{"formula": "Mo-Ir compound Mo5Ir", "sg": "Cmmm, no. 65", "xc": "HSE06", "lowest optical phonon frequency at Γ (imaginary shown as negative) [cm⁻¹]": 97.78}
{"formula": "CaCuF6", "sg": "R-3", "case": "+1.6% biaxial strain in the (0001) plane", "xc": "r2SCAN", "volume per atom [Å^3/atom]": 13}
{"formula": "aluminum oxide (Al2O3)", "sg": "P63/mmc, no. 194", "xc": "r²SCAN+D3(BJ)", "ΔE_f [eV atom⁻¹]": -3.2, "experiment": "Al2O3 (α, R-3c): formation enthalpy -1669.8 kJ/mol (298 K)"}
{"formula": "Cu-Ag compound CuAg", "sg": "P4/nmm, no. 129", "xc": "HSEsol", "remark": "doubtful: the k-mesh, or the interpolation on it, may be too coarse", "density of electronic states g(E) within roughly 0.2 eV on either side of the Fermi level [states/eV per atom]": 0.224, "Fermi velocity averaged over the Fermi surface [10⁵ m/s]": 12.16}
{"formula": "phi-AgIn2", "case": "-4.5% (110) biaxial strain, out-of-plane dimension fixed", "xc": "PBEsol", "lowest optical phonon frequency at Γ (imaginary shown as negative) [cm⁻¹]": 56.21}
{"formula": "Cd2Zn3SSe4", "sg": "R3m, no. 160", "xc": "AM05", "m_e* [m_0]": 0.09}
{"formula": "gold silicide (Au4Si)", "sg": "I-42m, no. 121", "xc": "HSE06", "calculated band gap E_g [eV]": 0.0}
{"formula": "silver nickel aluminum oxide (AgNi2AlO4)", "sg": "I-42m, no. 121", "case": "(110) biaxial strain, ε = +2.4%", "xc": "r2SCAN", "maximum atom-resolved spin moment [μB]": 1.633, "mean biaxial stress (tension positive) [GPa]": -0.794}
{"formula": "SnGe2C", "sg": "R3m, no. 160", "xc": "PET-OMAD-S (machine-learned potential)", "remark": "without LO-TO splitting", "highest optical phonon frequency at Γ [cm⁻¹]": 598}
{"formula": "CuZn2GaTe4", "sg": "I-42m", "xc": "HSE06", "remark": "without LO-TO splitting", "highest optical phonon frequency at Γ [cm⁻¹]": 203}
{"formula": "Zr-Pd compound ZrPd2", "sg": "Fddd, no. 70", "xc": "r2SCAN", "density of electronic states g(E) within roughly 0.2 eV on either side of the Fermi level [states/eV per atom]": 0.327, "direction-averaged Drude plasma frequency [eV]": 2.805, "ρ × λ (directional average) [10⁻¹⁶ Ω m²]": 31.25}
{"formula": "SrNiZn2", "sg": "R3m", "case": "on the lattice of SrNiCu2", "xc": "r2SCAN", "average nearest-neighbour interatomic distance [angstrom]": 2.540, "mean distance between the zinc site and the 6 closest atoms [angstrom]": 2.453}
{"formula": "Lu-Ag-Al compound Lu3Ag2Al", "sg": "P-3m1, no. 164", "case": "in the Y3Ag2Al lattice", "xc": "r2SCAN", "e-ph resistivity at 300 K (I ∥ ab) [uOhm cm]": 35.77, "phonon contribution to the c-axis resistivity at 300 K [uOhm cm]": 45.30, "electron-phonon coupling constant λ": 0.523, "electronic MFP λ_e (T = 300 K) [nm]": 3.909}
{"formula": "Sc-Mo-Fe compound ScMoFe4", "sg": "F-43m, no. 216", "xc": "PET-OMat-S (machine-learned potential)", "polycrystalline shear modulus in the Voigt-Reuss-Hill approximation [GPa]": 61.24, "Hill-averaged Young's modulus [GPa]": 155.3, "C11 [GPa]": 176.1, "C12 [GPa]": 79.25, "C44 [GPa]": 71.64, "Poisson's ratio (Hill)": 0.268}
{"formula": "Fr2AuScBr2Cl4", "sg": "I4/mmm, no. 139", "xc": "PBEsol", "volume per atom [Å^3/atom]": 31}
{"formula": "lead zinc sulfide (PbZn3S4)", "sg": "I-42m, no. 121", "xc": "PBEsol", "m_e* [m_0]": 0.36}